Computed values

compound, space group, system, functional, remark, result, expt.
ordered In0.4Al0.6As0.6Sb0.4, "Imm2, no. 44", "Te_Sb (next to 4 Al), 1 out of 10", BEEF-vdW, doubtful: it includes the strain energy of another functional's geometry, substitution energy 0.07 eV, -
TiAu2Cu, "P4/mmm, no. 123", "(1 1 0) face, 6.3 Å thick layer", HSE06 hybrid DFT, doubtful: it includes the strain energy of another functional's geometry, surface energy σ 1.31 J/m², -
CsHS2O7, "P-1, no. 2", "(0 1 0) face, 7.6 Å thick layer", HSE06 hybrid DFT, -, VBM depth below vacuum 8.99 eV, -
CoNi3Al4, C2/m, "Cu substituting for Co, 1 in 4", MACE-MPA-0 (machine-learned potential), -, substitution energy 0.77 eV, -
NiAl2O4, "I4_1/amd, no. 141", "Zn_Ni, 1 out of 4", HSE06 hybrid DFT, -, net spin magnetic moment per cell 6 Bohr magnetons; maximum local spin moment 1.773 Bohr magnetons, -
MnP-type NiSi, Pnma, -, DFT (PBEsol), -, heat of formation -0.59 eV per atom, formation enthalpy = -0.435 eV/atom (298 K)
Co4Cu, I4/mmm, -, OFR2, -, average DOS within approximately ±0.4 eV of the Fermi level 0.993 states/eV per atom; spin polarization ratio near the Fermi energy -67.96 %; maximum local spin moment 1.727 Bohr magnetons, -
Mg2LaCd3, "Amm2, no. 38", -, r2SCAN meta-GGA, doubtful: the cell and its end members may not have kept one structure, alloy formation enthalpy from the I4/mmm parent compounds MgLa2 and MgCd2 -116.3 meV per atom, -
Mg2MnI6, -, "V_I (q = 0) in a sheet, 36-atom supercell, referenced to the pure elements", r2SCAN+rVV10, doubtful: it includes the strain energy of another functional's geometry, E_form 3.81 eV, -
Ti6CuTe2, "P-62m, no. 189", -, r2SCAN+SOC, -, heat of formation -0.41 eV per atom, -
K2HfTeO6, "Fm-3m, no. 225", "Ta_Hf, 1 out of 4", DFT (PBEsol), -, substitution energy 2.18 eV, -
BaTlSb, "P6_3mc, no. 186", "(10-10) face, 12.6 Å thick layer", r2SCAN meta-GGA, doubtful: it includes the strain energy of another functional's geometry, surface energy σ 0.68 J/m², -
Co5Rh2Ni, "Cm, no. 8", -, HSE06 hybrid DFT, -, magnetic moment per atom 1.48 μB per atom, -
Nb2Pd, "I4/mcm, no. 140", "(1 0 1) face, 9.9 Å thick layer", AM05, -, workfunction 3.81 eV, -
HfTiO, "P2/m, no. 10", -, vdW-DF-cx, -, average DOS within approximately ±0.4 eV of the Fermi level 0.360 states/eV per atom, -
Sc4SnC2Se, "P-6m2, no. 187", -, r2SCAN+D3(BJ)+SOC, -, average DOS within approximately ±0.2 eV of the Fermi level 0.206 states/eV per atom, -
H4FeNBr3, "P6_3, no. 173", "S_N, 1 out of 4", r2SCAN meta-GGA, -, net spin magnetic moment per cell 15 Bohr magnetons; maximum local spin moment 3.618 Bohr magnetons, -
ZrSc3N4, "Pm-3m, no. 221", "P_N (next to 6 Sc), 1 out of 16", r2SCAN meta-GGA, -, unit-cell edge length a 4.577 Å; avg. dopant–NN distance (6 neighbors) 2.427 Å; lattice volume change on a per-atom basis 3.497 %, -
ScHfIrCo, F-43m, "neutral Ir-on-Hf antisite, 32-atom cell, from the pure elements", optPBE-vdW, doubtful: it includes the strain energy of another functional's geometry, E_form 1.71 eV, -
CaZn3Ga, "I4mm, no. 107", -, r2SCAN+rVV10, -, average DOS within approximately ±0.2 eV of the Fermi level 0.386 states/eV per atom, -
monoclinic CaC2-III, -, "B_C (5-fold site), 1 out of 16", HSE06 hybrid DFT, -, calculated largest spacing between adjacent energy levels near the Fermi level 1.699 eV; calculated energy gap between occupied and unoccupied states 1.699 eV; net spin magnetic moment per cell 1 Bohr magnetons; maximum local spin moment 0.371 Bohr magnetons, -
ordered PtS0.5SeTe0.5, "Pm, no. 6", -, HSEsol, -, average DOS within approximately ±0.4 eV of the Fermi level 0.170 states/eV per atom, -
CdHgOSe, Pca21, -, MACE-MPA-0 (machine-learned potential), -, atomic volume 22.6 A^3/atom, -
ZnO, P3m1, "neutral H interstitial, 30-atom cell", r2SCAN meta-GGA, -, largest displacement of a host atom 0.632 Å, -